Calculated properties

[G0W0@r2SCAN] Sn₃BaO₄ in P-62c: computed direct–fundamental quasiparticle gap difference (G₀W₀, electron–hole interaction neglected) = 0.00 eV
[G0W0@r2SCAN] delafossite AgAlO2 in R-3m: computed direct–fundamental quasiparticle gap difference (G₀W₀, electron–hole interaction neglected) = 1.21 eV